According to HSE06-D3(BJ)//r2SCAN+rVV10, the reaction O-H* + PCl3 → O-PCl2* + HCl (first ligand exchange) on hydroxylated m-HfO$_2$($\bar{1}$11) with 2.3 terminal and 2.3 bridging OH per nm² (simulation cell of area 1.31 nm²) (remark: r2SCAN+rVV10 missed its lab check on barriers; the barrier may be largely the molecule's release from another site; the saddle covers only part of the step) has an activation barrier (from the adsorbed state) of 0.61 eV, a transition-state energy (relative to the separated reactants) of -0.39 eV and an overall barrier (largest rise from any state to a later one, desorption included) of 1.11 eV.
According to r2SCAN+rVV10, the reaction O-SiH(NMe2)2* + H2O → O-Si(NMe2)2(OH)* + H2 (co-reactant's ligand exchange; following O-H* + SiH(NMe2)3 → O-SiH(NMe2)2* + HNMe2; the grafted Si is bonded to one O of the surface) on α-cristobalite SiO$_2$(101) with a single-silanol density of 4.9 nm⁻² (simulation cell of area 1.63 nm²) (remark: this method missed its lab check on barriers; a higher saddle may lie on the way) has an activation barrier (from the adsorbed state) of 1.60 eV, a transition-state energy (relative to the separated reactants) of 0.90 eV and a reverse barrier (from the adsorbed products) of 1.65 eV.
According to r2SCAN+rVV10, the reaction Al(CH3)3(g) → Al(CH3)2* + CH3* (dissociative adsorption; Al(CH3)2 goes to the N atom and CH3 to the Ga atom) at two top atoms that face each other across a trough (bare Ga and bare N) on clean GaN(10-10) (1.32 nm² cell) (remark: this method missed its lab check on barriers) has an activation barrier (from the adsorbed state) of 0.08 eV, a transition-state energy (relative to the separated reactants) of -2.05 eV and a reverse barrier of 0.40 eV.
At the RPBE//r2SCAN+rVV10 level, the reaction SiH4(g) → SiH3* + H* (dissociative adsorption) at two top atoms that face each other across a trough (bare Si and bare Si) on otherwise H-covered Si(110) (1.25 nm² cell) (remark: r2SCAN+rVV10 missed its lab check on barriers; a barrierless path may exist) shows an activation barrier (from the adsorbed state) of 0.27 eV, a transition-state energy (relative to the separated reactants) of 0.36 eV, a reverse barrier of 2.21 eV and an overall barrier (largest rise from any state to a later one) of 0.36 eV.
According to r2SCAN+rVV10, the reaction Si-C + HBr → Si-Br + H-C of one molecule with one Si-C bond in amorphous SiOCN with 11% H (modelled as Si40O40N18C10H14) (at the bond with the lowest transition state found) (remark: barely checked against measurements; the glass is a bond-switching model; probably about 0.2 eV too low, to judge by coupled cluster on molecules) has an activation barrier (from the molecule's lowest state beside the bond) of 1.08 eV.
According to RPBE//r2SCAN+rVV10, the reaction SH* → S* + H* (decomposition of an adsorbed fragment; the group's H moves to a surface P atom that is three or more bonds from its site, and its S atom bonds to a surface In atom that is two bonds from its site) at two bonded surface atoms (In-SH and P-H) on InP (110) surface, otherwise clean (surface supercell of 1.47 nm²) (remark: r2SCAN+rVV10 missed its lab check on barriers) has an activation barrier (from the start of the path) of 0.61 eV and a reverse barrier (largest rise from a minimum to a saddle) of 0.05 eV.
According to rev-vdW-DF2//r2SCAN+rVV10, the reaction SiF4(g) → SiF3* + F* (dissociative adsorption; SiF3 goes to the Ge rest atom and F to the Ge adatom) at an adatom and the nearest rest atom (bare Ge and bare Ge) on 2×2 adatom structure of clean Ge(111) (surface supercell of 1.66 nm²) (remark: r2SCAN+rVV10 missed its lab check on barriers; a higher saddle may lie on the way) has an activation barrier (from the adsorbed state) of 0.70 eV, a transition-state energy (relative to the separated reactants) of 0.50 eV, a reverse barrier of 0.38 eV and an overall barrier (largest rise from any state to a later one) of 0.70 eV.
At the ωB97M-V//r2SCAN+rVV10 level, the reaction O-H* + InMe2Cl → O-InMeCl* + CH4 (first ligand exchange) on hydroxylated bixbyite In$_2$O$_3$(111), OH_br density = 3.4 nm⁻² (br = bridging) (surface supercell of 1.78 nm²) (remark: r2SCAN+rVV10 missed its lab check on barriers; a higher saddle may lie on the way) shows an activation barrier (from the adsorbed state) of 1.70 eV, a transition-state energy (relative to the separated reactants) of -0.51 eV and a reverse barrier (from the adsorbed products) of 1.70 eV.
According to RPBE//r2SCAN+rVV10, the etch step (*Cl)(*SH)2ZnCl → the surface without it + ZnCl2(g) (ZnCl2 leaving; once the site has reacted with 2 HCl) on zinc blende ZnS(110), unpassivated (cell area 1.22 nm²) (remark: not checked against measurements; no saddle was found) has an activation barrier of 0.19 eV.
According to r2SCAN+rVV10, the etch step *GaCl + Cl2(g) → *GaCl-Cl + Cl (on 1 As), where Cl is shared with Ga (Cl2 splitting its Cl-Cl bond; once the site has reacted with 1 Cl2) on bare (110) surface of GaAs (in-plane cell area of 1.35 nm²) (remark: not checked against measurements; a barrierless path may exist; a higher saddle may lie on the way; a lower path may exist; the molecule first splits at other atoms; the saddle covers only a later part of the step) has an activation barrier (from the start of the path) of 0.78 eV and a transition-state energy (relative to the separated reactants) of -2.03 eV.
At the RPBE//r2SCAN+rVV10 level, the etch step *Al + *NH2 + HF(g) → *Al-F + NH3(g) (HF turning NH2 into NH3; once the site has reacted with 1 HF) on F/H-terminated AlN(10$\bar{1}$0) (one F per surface Al, one H per surface N) (in-plane cell area of 0.93 nm²) (remark: not checked against measurements; a higher saddle may lie on the way; the saddle covers only a later part of the step) shows an activation barrier (from the adsorbed state) of -0.04 eV, a transition-state energy (relative to the separated reactants) of -0.22 eV and an overall barrier (largest rise from any state to a later one, desorption included) of 0.48 eV.
According to rev-vdW-DF2//r2SCAN+rVV10, the etch step *PdF + *F → PdF2(g) (the Pd is an adatom, and takes F from the terrace) on Pd(111) with 3.8 F/nm² on the terrace (cell area 1.05 nm²) (remark: not checked against measurements; its electronic state is in doubt; the saddle may be that of another motion) has an activation barrier of 0.00 eV and a reverse barrier (from the adsorbed products) of 0.86 eV.
At the HSE06-D3(BJ)//r2SCAN+rVV10 with a CCSD(T) cluster correction level, the etch step (*N)3Si(NH2) + HCl(g) → (*N)3SiCl + NH3(g) (HCl replacing NH2) on β-Si3N4(10-10) with 4.5 NH2 and 4.5 NH per nm² (1.32 nm² cell) (remark: r2SCAN+rVV10 missed its lab check on barriers; a higher saddle may lie on the way; a lower path may exist; a proton is already shared or passed in the adsorbed state; the saddle covers only a later part of the step) shows an activation barrier (from the adsorbed state) of 1.43 eV.
According to RPBE//r2SCAN+rVV10, the reaction O-SiMe3* + [AlMe2(OiPr)]2 → O-Al2Me3(OiPr)2* + SiMe4 (inhibitor's displacement; following O-H* + SiMe3(NMe2) → O-SiMe3* + HNMe2; the grafted Si is bonded to one O of the surface) on hydroxylated α-Al2O3(0001), with 15.3 bridging OH per nm² (1.37 nm² cell) (remark: not checked against measurements) has an activation barrier (from the adsorbed state) of 3.95 eV, a transition-state energy (relative to the separated reactants) of 4.44 eV, a reverse barrier (from the adsorbed products) of 3.77 eV and an overall barrier (largest rise from any state to a later one, desorption included) of 4.44 eV.
According to RPBE//r2SCAN+rVV10, the reaction SiCl4 → SiCl3* + Cl* (dissociative adsorption) on bare amorphous InGaZnO4 (1.16 nm² cell) (remark: r2SCAN+rVV10 missed its lab check on barriers; one patch of a glass that a learned potential made) has an activation barrier (from the adsorbed state) of 0.27 eV, a transition-state energy (relative to the separated reactants) of 0.71 eV, a reverse barrier (largest rise from a minimum to a saddle) of 1.90 eV and an overall barrier (largest rise from any state to a later one) of 0.71 eV.
According to r2SCAN+rVV10, the ligand transfer F* + Ga(NMe2)3 → NMe2* + GaF(NMe2)2, which hands NMe2 to a top Li atom (originally bonded to 5 F) on LiF(100) (cell area 1.18 nm²) (remark: this method missed its lab check on barriers; a lower path may exist; no saddle was found; the product has a lower form) has an activation barrier (from the adsorbed state) of 4.29 eV.
At the rev-vdW-DF2//r2SCAN+rVV10 level, the ligand transfer F* + TiCl4 → Cl* + TiFCl3, which hands Cl to a top Zr atom (originally bonded to 6 F; already with 1 Cl in place of as many F) on (100) surface of β-ZrF$_4$ (cell area 1.54 nm²) (remark: r2SCAN+rVV10 missed its lab check on barriers; a higher saddle may lie on the way; a lower path may exist) shows an activation barrier (from the adsorbed state) of 0.93 eV, a transition-state energy (relative to the separated reactants) of 0.46 eV, a reverse barrier (from the adsorbed products) of 0.56 eV and an overall barrier (largest rise from any state to a later one, desorption included) of 0.93 eV.
At the RPBE//r2SCAN+rVV10 level, the reaction SiH2(g) + NH2* → NH(SiH3)* (insertion in a surface bond) at a surface In atom on otherwise H-covered InN(0001) (H on three top atoms in four, a neighbouring In bears H, 1.30 nm² cell) (remark: not checked against measurements; a higher saddle may lie on the way; the surface rearranged as it relaxed) shows an activation barrier (from the adsorbed state) of 3.15 eV and a reverse barrier of 2.42 eV.
At the HSE06-D3(BJ)//r2SCAN+rVV10 level, the reaction SiCl2(g) + H* → SiHCl2* (insertion in a surface bond) at a surface Si atom on 2 × 1 H-covered (001) surface of cubic 3C-SiC (surface supercell of 1.52 nm²) (remark: not checked against measurements) shows an activation barrier (from the adsorbed state) of 0.60 eV, a transition-state energy (relative to the separated reactants) of -0.06 eV, a reverse barrier of 1.85 eV and an overall barrier (largest rise from any state to a later one) of 0.60 eV.
At the HSE06-D3(BJ)//r2SCAN+rVV10 level, the etch step *In + *AsH2 + HF(g) → *In-F + AsH3(g) (HF turning AsH2 into AsH3; once the site has reacted with 2 HF) on bare (110) surface of InAs (in-plane cell area of 1.57 nm²) (remark: not checked against measurements; a higher saddle may lie on the way; the saddle covers only a later part of the step) shows an activation barrier (from the adsorbed state) of 0.39 eV, a transition-state energy (relative to the separated reactants) of -0.23 eV and an overall barrier (largest rise from any state to a later one, desorption included) of 1.48 eV.
At the rev-vdW-DF2//r2SCAN+rVV10 level, the reaction O-H* + InMe3 → O-InMe2* + CH4 (first ligand exchange) on hydroxylated monoclinic ZrO$_2$(001), with 7.5 bridging OH per nm² (simulation cell of area 1.07 nm²) (remark: r2SCAN+rVV10 missed its lab check on barriers) shows an activation barrier (from the adsorbed state) of 0.43 eV, a transition-state energy (relative to the separated reactants) of -0.49 eV, a reverse barrier (from the adsorbed products) of 1.63 eV and an overall barrier (largest rise from any state to a later one, desorption included) of 0.43 eV.
According to RPBE//r2SCAN+rVV10, the etch step *GaCl + Cl2(g) → *GaCl-Cl + Cl (on 1 P), where Cl is shared with Ga (Cl2 splitting its Cl-Cl bond; once the site has reacted with 1 Cl2) on bare (110) surface of GaP (in-plane cell area of 1.25 nm²) (remark: not checked against measurements; a barrierless path may exist; a higher saddle may lie on the way; a lower path may exist; the molecule first splits at other atoms; the saddle covers only a later part of the step) has an activation barrier (from the start of the path) of 0.94 eV and a transition-state energy (relative to the separated reactants) of -1.09 eV.